{"compound": "HRhS2", "space_group": "Pmn21", "system": "sheet, 2 layers", "method": "HSE06+D3", "valence band maximum below the vacuum level [eV]": 6.08}